compound & symmetry & system & theory & remark & result \\
\hline
Hf2SiAsTe2 & - & neutral Si vacancy in a sheet, 54-atom cell & r²SCAN & - & z_max − z_min of the atomic positions 6.912 angstrom; average outward displacement of the defect's nearest neighbors -0.006 angstrom; largest displacement of a host atom 0.117 angstrom \\
CuC₄N₂H₄Cl₂ & C2/m, #12 & two-dimensional (2D) nanosheet, 3 layers thick & HSE06+D3 & - & z_max − z_min of the atomic positions 15.79 angstrom; mean interlayer d-spacing 5.932 angstrom \\
LuHCl & - & neutral missing H atom (v_H) in a sheet, supercell of 24 atoms & r²SCAN & - & z_max − z_min of the atomic positions 5.992 angstrom; average outward displacement of the defect's nearest neighbors -0.042 angstrom; largest displacement of a host atom 0.050 angstrom \\
ZrTe & - & neutral Zr on the Te site (Zr_Te) in a sheet, supercell of 36 atoms & r²SCAN & - & z_max − z_min of the atomic positions 4.426 angstrom; average outward displacement of the defect's nearest neighbors 0.039 angstrom; largest displacement of a host atom 0.157 angstrom \\
MgSn₃O₄ & - & neutral missing Sn atom (v_Sn) (site 1 of 2) in a sheet, supercell of 32 atoms & HSE & - & z_max − z_min of the atomic positions 2.542 angstrom; average outward displacement of the defect's nearest neighbors 0.249 angstrom; largest displacement of a host atom 0.637 angstrom \\
GaSF & - & neutral missing Ga atom (v_Ga) in a sheet, supercell of 48 atoms & HSE & - & z_max − z_min of the atomic positions 2.963 angstrom; average outward displacement of the defect's nearest neighbors -1.960 angstrom; largest displacement of a host atom 1.960 angstrom \\
B₂S₂O₉ & - & neutral missing O atom (v_O) (site 5 of 5) in a sheet, supercell of 52 atoms & GGA-PBEsol & - & z_max − z_min of the atomic positions 7.212 angstrom; average outward displacement of the defect's nearest neighbors -0.043 angstrom; largest displacement of a host atom 0.046 angstrom \\
ScAgP2Se6 & P-31c & sheet, 4 layers & HSE06+D3 & doubtful: the cell may not be fully relaxed & z_max − z_min of the atomic positions 23.85 angstrom; mean interlayer d-spacing 6.779 angstrom \\
VPtSe₃Te & - & I incorporated on the Se sublattice (I_Se) (site 3 of 3) in a sheet, with 5.56% iodine & r²SCAN & - & z_max − z_min of the atomic positions 3.353 angstrom; average distance from the dopant site to its 3 nearest neighbors 2.889 angstrom; relative change in area per atom 0.614 % \\
MnPt2Se6 & - & neutral Se-on-Pt antisite in a sheet, 27-atom cell & r²SCAN & - & z_max − z_min of the atomic positions 2.891 angstrom; average outward displacement of the defect's nearest neighbors 0.124 angstrom; largest displacement of a host atom 0.139 angstrom \\
NbMo₄SSe₉ & - & neutral Nb on the Mo site (Nb_Mo) (next to 6 Se) in a sheet, supercell of 30 atoms & r²SCAN & - & z_max − z_min of the atomic positions 3.411 angstrom; average outward displacement of the defect's nearest neighbors 0.045 angstrom; largest displacement of a host atom 0.083 angstrom \\
NiTeS & - & neutral missing Ni atom (v_Ni) in a sheet, supercell of 36 atoms & r²SCAN & - & z_max − z_min of the atomic positions 3.243 angstrom; average outward displacement of the defect's nearest neighbors -0.144 angstrom; largest displacement of a host atom 2.405 angstrom \\